{"formula": "the gas-phase reaction TeHF → TeH + F", "xc": "PBE0-D3(BJ)", "Te-L bond length in the reactant (L = leaving ligand, bound through F) [Å]": 1.909, "total Wiberg-Mayer bond order to the leaving ligand": 0.68, "compliance-based force constant of the bond that breaks [N/m]": 380, "sum of Bader atomic charges over the leaving ligand in the reactant [e]": -0.67, "vertical electronic dissociation energy (unrelaxed fragments) [kJ/mol]": 351}